{"compound": "OH-terminated amorphous Al2O3 (7.2 OH nm⁻²)", "system": "MoF6 adsorbed on a full inhibitor layer of bis(dimethylamino)dimethylsilane (bound by SiMe2(NMe2)2 + H* → SiC4H12N* + C2H7N; 1.8 per nm²), less one molecule per cell,, lateral cell area: 1.11 nm²", "method": "HSE06-D3(BJ)//r²SCAN+rVV10", "remark": "not checked against measurements; includes a rearrangement of the surface; one patch of a glass that a learned potential made; the slab has a lower form", "molecular adsorption energy (negative if bound) [eV]": -1.08}
{"compound": "scission of the Si-N bond of Si(NHSiH3)2F-NHSiH3 (a Si3N4 model cluster) by NH2O⁻ in aqueous solution", "system": "3 added explicit waters, c(etchant) = 1 mol/L, along the associative path", "method": "ωB97M-V/SMD//B3LYP-D4", "remark": "this method missed its lab check; the vibrations don't confirm a saddle", "Gibbs energy of the first transition state relative to the separated reactants (Si-O forms, 25 °C) [kJ/mol]": 25.8}
{"compound": "reaction Al(CH3CH(CH2)CH3)3* → Al(CH3CH(CH2)CH3)2* + CH3CH(CH2)CH3* on Al/Ni-terminated NiAl(110) precovered with 12.2 Al per nm²", "system": "simulation cell of 1.64 nm² in the surface plane", "method": "r²SCAN+rVV10//rev-vdW-DF2", "remark": "the same calculation in rev-vdW-DF2 missed its lab check on clean surfaces' barriers", "activation barrier from the adsorbed reactant [eV]": 0.04, "energy of the transition state relative to the gas-phase reactant [eV]": -1.22, "energy of the transition state less that on the clean surface, both relative to the gas [eV]": 0.11}
{"compound": "gas-phase dissociative electron attachment e⁻ + GeMe3(dmae) → GeMe2(dmae)⁻ + CH3", "system": "dmae: 2-dimethylaminoethoxo", "method": "PBE0-D3(BJ)//ωB97X-D3(BJ)", "remark": "not checked against measurements", "thermochemical threshold energy at 0 K [eV]": 1.81}
{"compound": "aqueous etch step in which H2O, aided by the F⁻ ion, breaks the Si-O bond of the SiO2 model cluster Si(OSiH3)F2-OSiH3", "system": "3 added explicit waters, c(etchant) = 1 mol/L, along the associative path", "method": "B3LYP-D4/C-PCM", "remark": "this method missed its lab check", "Gibbs energy rise at 25 °C (between the two points that set ωB97M-V's barrier) [kJ/mol]": 45.5}
{"compound": "gas-phase reaction AlH2(tBu) → AlH2 + tBu", "method": "CCSD(T)//PBE0-D3(BJ)", "remark": "not checked against measurements", "bond dissociation enthalpy at 298 K [kJ/mol]": 288.2}
{"compound": "Ti(CH3CH(CH3)O)2 adsorbed on N/Ti-terminated TiN(100)", "method": "rev-vdW-DF2", "shortest bond from adsorbate Ti to surface N [Å]": 1.87, "shortest bond from adsorbate Ti to surface Ti [Å]": 2.90, "shortest bond from adsorbate O to surface Ti [Å]": 2.21, "C-C bond length within the adsorbate [Å]": 1.52, "longest Ti-O bond length within the adsorbate [Å]": 1.92, "C-O bond length within the adsorbate [Å]": 1.42}
{"compound": "4-atom copper cluster supported on monolayer PtSe2 in the 1T phase", "system": "adsorbed without reacting with the surface", "method": "rev-vdW-DF2", "remark": "the same calculation in r2SCAN+rVV10 missed its lab check", "energy of the heaped or upright form less the flat-lying form [eV]": 0.17}
{"compound": "Ti-doped polar orthorhombic Hf0.5Zr0.5O2 (Pca2₁) with Ti on 12.5% of cation sites", "system": "fully relaxed at zero stress, one Hf14Zr14Ti4O64 special quasirandom structure, uniform switching path that exchanges the polar and spacer layers", "method": "DFT-PBEsol", "remark": "not checked against measurements; another path to the same state is lower", "switching barrier [meV per formula unit]": 58.5}
{"compound": "amorphous SiO2 with 1.4 free OH per nm²", "system": "etch step (*O)3Si(OH) + HF(g) + HF(g) → (*O)2SiF(OH) + *OH + HF(g) (HF breaking the Si-O back bond, with a second HF as the proton's relay), at the Si that starts bonded to O at 1.62, O at 1.64, O at 1.64 and O at 1.66 Å, whose 1.66 Å bond breaks, 1.45 nm² cell", "method": "rev-vdW-DF2//r²SCAN+rVV10", "remark": "not checked against measurements; one patch of a glass that a learned potential made; one site of one small amorphous model; other bonds change too; the surface is metastable, as it has a lower form", "reaction energy (from the separated reactants to the separated products) [eV]": -1.91, "reaction energy (from the separated reactants to the adsorbed products, before desorption) [eV]": -2.47, "desorption energy of the gaseous product [eV]": 0.56}
{"compound": "gaseous ZnCl(NCO)", "method": "PBE0-D3(BJ)", "Zn-Cl distance (centre to ligand) [Å]": 2.057, "Zn-N distance (centre to ligand) [Å]": 1.777, "intrinsic atomic orbital charge on the central Zn [e]": 1.40, "Bader charge on the central Zn [e]": 1.18}
{"compound": "B2 ScRh", "space_group": "Pm-3m", "method": "DFT-PBEsol", "lattice constant a [Å]": 3.186, "lab value": "a = 3.206 Å (CsCl type)"}
{"compound": "gas-phase reaction Ir(EtCp)(CO)2 + H2 → IrH(CO)2 + EtCpH", "method": "transition-state theory on CCSD(T)//PBE0-D3(BJ)", "remark": "not checked against measurements; the saddle lies below the separated products; oxidative addition wasn't searched", "log10 of the rate per molecule in s⁻¹ under 100 Pa of the co-reactant (200 °C)": -14.1, "log10 of the rate per molecule in s⁻¹ under 100 Pa of the co-reactant (300 °C)": -11.0, "log10 of the rate per molecule in s⁻¹ under 100 Pa of the co-reactant (400 °C)": -8.8}
{"compound": "the reaction CHOH* → HCO* + H* on Al-terminated Al3Ti(110)", "method": "r²SCAN+rVV10//rev-vdW-DF2", "remark": "the same calculation in rev-vdW-DF2 missed its lab check", "activation barrier from the adsorbed reactant [eV]": 0.63}
{"compound": "gas-phase electron-impact dissociative ionization e + NHBr2 → NHBr⁺ + Br + 2e", "method": "B2GP-PLYP-D3(BJ)//ωB97X-D3(BJ)", "remark": "not checked against measurements; a ground state's spin is unsure", "thermochemical threshold energy at 0 K [eV]": 11.73}
{"compound": "the aqueous equilibrium [Y(H2O)8]³⁺ + C2H3O2⁻ ⇌ [Y(C2H3O2)(H2O)6]²⁺ + 2 H2O", "system": "ligand, in any protonation state: acetate", "method": "r²SCAN-D4/SMD//B3LYP-D4 with 12 explicit outer waters", "remark": "the same calculation in ωB97M-V/SMD missed its lab check; the method's mean absolute error on like measurements is 1.9 log units", "log10 of the binding constant at 25 °C": 4.9}
{"compound": "gas-phase dissociative ionization e⁻ + GeCl2(NCMe) → GeCl(NCMe) + Cl⁺ + 2 e⁻", "system": "NCMe: acetonitrile", "method": "PBE0-D3(BJ)//ωB97X-D3(BJ)", "remark": "not checked against measurements", "thermochemical threshold energy at 0 K [eV]": 16.94}
{"compound": "bare (0001) face of ruthenium", "system": "reaction Hf(OtBu)4 → C16H35HfO4* + H* (by C-H scission; Hf(OtBu)4 = tetrakis(tert-butoxo)hafnium) at a full inhibitor layer of acetylacetone (enol) (bound by Hacac → C5H7O2* + ½ H2; 2.5 per nm²), in-plane cell area 1.57 nm², pressure of the gas 10 Pa", "method": "transition-state theory on optB88-vdW//r²SCAN+rVV10", "remark": "not checked against measurements; assumes that the H is carried off; the inhibitors move aside, over an unknown barrier; with estimated vibrations", "log10 of the net rate per site in s⁻¹, ignoring competing reactions (150 °C)": -11.8, "log10 of the net rate per site in s⁻¹, ignoring competing reactions (250 °C)": -10.5, "log10 of the net rate per site in s⁻¹, ignoring competing reactions (350 °C)": -9.7}
{"compound": "Cl–Si(100)(2×1) with one Si–Cl bond per dimer atom", "system": "F atom (bonded to Si of the surface; F-surface Si 1.58 Å; one of 2 alike) of reacted NF3 (split into N (on Si) and 3 × F (on Si)), surface coverage 0.85 nm⁻²", "method": "HSE06 ΔSCF on r²SCAN+rVV10 geometries", "remark": "not checked against measurements; other products may be lower", "core-level F 1s binding-energy shift (relative to F bonded to N in gaseous NF3) [eV]": -3.10}
{"compound": "4H-silicon carbide", "system": "point defect Hg(Si), h configuration on the Si sublattice, M(q = +1) = 3 μ_B, M(q = 0) = 2 μ_B", "method": "DFT-HSE06", "transition level above valence band (+1/0) [eV]": 0.53, "transition level below conduction band (+1/0) [eV]": 2.61}
{"compound": "bare RuAl (110) substrate", "system": "surface Al atom (bonded to 6 Ru and 2 Al, and to O of the adsorbate; 0.1 Å above the adsorbate-free surface's top heavy atom) beside intact adsorbed acetic acid, surface coverage 1.00 nm⁻²", "method": "PBEsol ΔSCF on r²SCAN+rVV10 geometries", "remark": "its lab check passed, but had no case like this; its calibration, in a metal, may not carry over", "core-level Al 2p3/2 binding energy (from the Fermi level, calibrated to one measured line) [eV]": 72.33}
{"compound": "bare Mo(110)", "system": "H2 adsorbed on a full inhibitor layer of 1,3-dimethylimidazol-2-ylidene (bound by IMe → C5H7N2* + ½ H2; 2.6 per nm²), 1.54 nm² cell", "method": "RPBE//r²SCAN+rVV10", "remark": "r2SCAN+rVV10 missed its lab check on layers' densities and losses", "molecular adsorption energy (negative if bound) [eV]": 0.03}
{"compound": "hydrogen transfer from adsorbed Mo(OH) to the Si-terminated (10-11) surface of hexagonal MoSi2 to form adsorbed MoO", "method": "RPBE//rev-vdW-DF2", "remark": "this method puts whole depositions too far uphill", "reaction energy (each species adsorbed separately) [eV]": 0.03}
{"compound": "baddeleyite (zirconia)", "system": "H(i)-O(i) associate, charge 0, spin 1/2, about C1 symmetry, nucleus: Zr with 7 O at 2.04 to 2.30 Å, 2.22 Å from the atom with the most spin", "method": "DFT-HSE06", "remark": "this charge is never the stable one; the isotropic part is numerically unsure by about 3 MHz; the isotropic part lacks core polarization", "isotropic ⁹¹Zr hyperfine coupling a [MHz]": 7.77}